compound, symmetry, system, theory, remark, result, measured
Hf5Te4, I4/m, -, r2SCAN, -, average DOS within approximately ±0.2 eV of the Fermi level 0.533 states/eV per atom, -
CuTi4Al5, P4/mmm, +0.75% [001]/[110] shear strain, TASK, -, average DOS within approximately ±0.2 eV of the Fermi level 0.590 states/eV per atom, -
Nb2MoSe2Te4, P3m1, -, r2SCAN, -, average DOS within approximately ±0.2 eV of the Fermi level 0.709 states/eV per atom, -
CoFe6, R-3m, in the CoCu6 lattice, vdW-DF2, -, average DOS within approximately ±0.2 eV of the Fermi level 1.630 states/eV per atom; spin polarisation near the Fermi level 19.64 %; largest atomic spin magnetic moment 1.636 Bohr magnetons, -
L12 FePd3, -, -2.4% [110] uniaxial strain, r2SCAN, -, average DOS within approximately ±0.2 eV of the Fermi level 0.551 states/eV per atom; mean Fermi velocity ⟨vF⟩ 3.731 10⁵ m/s; spin polarisation near the Fermi level -48.56 %; largest atomic spin magnetic moment 3.571 Bohr magnetons; strain energy Es 6.080 meV/atom; uniaxial tensile stress (negative in compression) -5.883 GPa, "unstrained FePd3 (Cu3Au type, Pm-3m): ordered moment = 2.73 μB (for Fe, 300 K, neutron diffraction and magnetization)"
V2FePt5, Cmmm, -, r2SCAN, doubtful, average DOS within approximately ±0.2 eV of the Fermi level 0.608 states/eV per atom; spin polarisation near the Fermi level -40.50 %; largest atomic spin magnetic moment 3.183 Bohr magnetons, -
In3GaNAs3, R3m, at 8 GPa, PBEsol, -, average DOS within approximately ±0.2 eV of the Fermi level 0.141 states/eV per atom, -
ErSeI, Pmmn, -, MS-B86bl, not the ground state, average DOS within approximately ±0.2 eV of the Fermi level 1.123 states/eV per atom; spin polarisation near the Fermi level -94.98 %; largest atomic spin magnetic moment 2.781 Bohr magnetons, -